DFT results

(001)-oriented Sc₅N₄P surface (I4/m, #87), 7.1 Å film by GGA-PBE -> calculated band gap 0.00 eV
(112̄0)-oriented Si₂CGe surface (P6₃mc, #186), 8.6 Å film by PET-OMat-S (machine-learned potential) -> surface energy 0.28 J/m²
Hf2ZrSe3Te3 (Cm), As substituting for Te (next to 3 Hf), 16.7% As by PBE+D3(BJ) (remark: doubtful: the average over energy may be far from the value at the Fermi level itself, and can even change the other way) -> density of states within about 0.4 eV of the Fermi level 0.257 states/eV per atom
ScAg, (110) film, about 7 Å thick, with Zn for the outermost Sc by GGA-PBEsol -> work function 4.25 eV
(010)-oriented MgCd₂SeTe₂ surface (Cm, #8), 11.2 Å film by HSE06@PBE -> electron affinity 3.67 eV
In3Ga3S2Se4 (Cm) by PBE+D3(BJ) -> formation energy -0.53 eV per atom
HfZrTi₂N₄ (I4̄m2, #119), neutral interstitial N (Nᵢ), 32-atom cell, from the pure elements by MACE-MPA-0 (machine-learned potential) -> formation energy 2.44 eV
SnSi3Ge4 (C2), In substituting for Si (site 2 of 3), 1 in 12 by GGA-PBEsol -> lattice constant a 8.086 Å, lattice constant b 22.87 Å, lattice constant c 5.684 Å, mean distance from the doped site to its 4 nearest neighbours 2.588 Å, change in volume per atom 1.740 %
Si₄CGe₃ (R3m, #160), neutral Si vacancy (V_Si) (site 1 of 4), 32-atom cell by LDA -> density of states within about 0.4 eV of the Fermi level 0.209 states/eV per atom
Zr₄CN₃ (Pm3̄m, #221) by GGA-PBEsol -> density 7.223 g/cm³, mean distance to the nearest neighbour 2.292 Å, lattice constant a 4.584 Å, mean distance from N to its 6 nearest neighbours 2.292 Å, mean distance from C to its 6 nearest neighbours 2.292 Å
BiSb₃Se₂Te₄ (Pm, #6), 2D form, 2 layers by PBE+D3 -> calculated band gap 0.41 eV
(101̄0)-oriented h-zirconium ruthenium phosphide surface (P6̄2m, #189), 11.1 Å film by MACE-MPA-0 (machine-learned potential) -> surface energy 1.99 J/m²
As2Si3O9 (P63/m), neutral As vacancy, 28-atom cell, from the pure elements by PBE+D3(BJ) (remark: doubtful) -> formation energy 8.08 eV
LuAl3 (P63/mmc) by r²SCAN -> formation energy -0.43 eV per atom
TaWSe₄ (P6̄m2, #187), Ta-site Nb (Nb_Ta), 1 in 4 by PBE+D3(BJ) -> density of states within about 0.4 eV of the Fermi level 0.366 states/eV per atom
ordered ZnS₀.₈Se₀.₂ (R3m, #160), Zn-site Li (Li_Zn) (site 2 of 5), 20% Li by GGA-PBE (remark: doubtful) -> net spin moment of the cell 0.102 μB, largest spin moment on one atom 0.071 μB
ordered Hf₀.₂₅Zr₀.₇₅N (Imm2, #44) by r²SCAN -> density of states within about 0.4 eV of the Fermi level 0.250 states/eV per atom
Ba₂RuSnO₆ (P4/mmm, #123) by GGA-PBEsol (remark: doubtful) -> largest spin moment on one atom 0.177 μB
Ga₂AlAs₃ (P3m1, #156) by WC (remark: doubtful: it includes the strain energy of another functional's geometry) -> formation energy -0.37 eV per atom
NbMoTe4 (P-6m2), neutral Nb vacancy, 24-atom cell, from the pure elements by r²SCAN (remark: doubtful: it includes the strain energy of another functional's geometry) -> formation energy 2.80 eV
Li2AgPb (F-43m), (110) surface, 9.4 Å film by LDA -> work function 4.23 eV
(100)-oriented IrCoGeSi surface (P2₁, #4), 9.3 Å film by GGA-PBE -> density of states within about 0.2 eV of the Fermi level 0.831 states/eV per atom
CaCdF4 (R-3m), neutral Cd interstitial, 24-atom cell by GGA-PBEsol -> largest shift of a host atom 2.256 Å
HfSnO4 (Cmmm), Ta substituting for Hf, under -0.8% of biaxial strain in the (010) plane ({110} on the underlying tetragonal axes), 1 in 4 by PW91 -> calculated widest gap near the Fermi level 2.409 eV, calculated gap between filled and empty levels 0.000 eV
WO₃ (tungsten(VI) oxide) (Pm3̄m, #221), neutral H at an interstitial site (Hᵢ), 32-atom cell by AM05 -> net spin moment of the cell 0.936 μB, largest spin moment on one atom 0.748 μB
(112̄0)-oriented L11 CuNi surface, 5.0 Å film by LDA -> calculated band gap 0.00 eV
TiMoS4 (P-6m2), As substituting for S (next to 3 Mo), 1 in 16 by PBE+D3(BJ) -> density of states within about 0.4 eV of the Fermi level 0.402 states/eV per atom
WMoS₂Se₂ (Cm, #8), 2D form, 5 layers by LDA -> hole mass (harmonic mean over directions) 0.828 m_e
Lu₄AlNbO₁₀ (Cc, #9), neutral O vacancy (V_O) (site 4 of 10), 32-atom cell, from the pure elements by GGA-PBE -> formation energy 5.93 eV
CSi₂ (P3m1, #156) by LDA -> density of states within about 0.2 eV of the Fermi level 0.216 states/eV per atom
(110)-oriented Ta₂W₂TiC₅ surface (I4/mmm, #139), 4.4 Å film by GGA-PBEsol -> density of states within about 0.2 eV of the Fermi level 0.435 states/eV per atom
(111)-oriented fcc aluminum surface, 11.7 Å film by GGA-PBE -> density of states within about 0.2 eV of the Fermi level 0.475 states/eV per atom